Simulation summary

compound, system, method, remark, spin-up minus spin-down s-electron count in the atomic PAW sphere [electrons], np↑ − np↓ within the atomic PAW sphere [electrons], on-site d spin population (PAW sphere) [electrons]
amorphous InGaZnO4 (cooled at 270 K/ps), "In atom (neighbours O at 2.02, 2.06, 2.12 and 2.13 Å; H at 2.06 Å; nearest metal Zn at 3.27 Å; 2.06 Å from the defect) at an O vacancy holding one H (charge 0; as H on metal; the missing O was bonded to 1 In, 1 Ga and 1 Zn; nearest metals Ga at 1.3 Å, Zn at 2.2 Å, In at 2.3 Å, In at 3.1 Å and Ga at 3.5 Å)", LAK on r2SCAN geometries, a learned potential made the glass; it may ionize in a larger cell; this form is never the stable one in HSE06, 0.008, 0.012, 0.005